Simulation summary

Si(111), with one H on each top Si atom, etch step (*Si)3Si(CH3) + HCl(g) → (*Si)2SiCl(CH3) + *SiH (HCl breaking the Si-Si back bond), 1.15 nm² cell / HSE06-D3(BJ)//r²SCAN+rVV10 (remark: its k-points omit Γ, so the gap may be too wide) / calculated gap of the thin slab with its surface states (before the step): 1.85 eV / highest occupied level of the slab (before the step, relative to vacuum): -5.12 eV / lowest unoccupied level of the slab (before the step, relative to vacuum): -3.27 eV / calculated gap of the thin slab with its surface states (at the transition state): 1.87 eV / calculated gap of the thin slab with its surface states (with the products adsorbed): 1.91 eV
bare (111)-oriented aluminum surface, O atom (bonded to H and C, and to Al of the surface) of intact adsorbed iPrOH, adsorbed at a surface density of 0.91 × 10¹⁴ per cm² / PBEsol ΔSCF on r²SCAN+rVV10 geometries (remark: not checked against measurements) / core-level O 1s binding-energy shift (relative to O bonded to H and C in gaseous iPrOH, after adding the adsorbate-free surface's work function): -0.42 eV
hydroxyl-covered (0001) face of hexagonal La2O3 with an areal density of 10.0 OH nm⁻², reaction O-AlMe2* + H2O → O-AlMe(OH)* + CH4 (co-reactant's ligand exchange; following O-H* + AlMe3 → O-AlMe2* + CH4; the grafted Al is bonded to one O and one OH of the surface), 1.20 nm² supercell / ωB97M-V//r²SCAN+rVV10 (remark: r2SCAN+rVV10 missed its lab check on barriers; a higher saddle may lie on the way; the barrier may be largely the molecule's release from another site) / activation barrier (from the adsorbed state): 1.19 eV / transition-state energy (relative to the separated reactants): 0.22 eV / reverse barrier (from the adsorbed products): 1.99 eV
an extra N atom in amorphous Ta50N32O18, in one cell, at the highest saddle of the easiest endless path, with nearby atoms Ta 1.98, Ta 2.03, Ta 2.08, Ta 2.13 Å away / r2SCAN meta-GGA (remark: a learned potential made the glass) / Bader charge of N: -1.55 e / rough partial volume of N: 7.1 Å³ / largest displacement of a host atom (one of Ta): 0.37 Å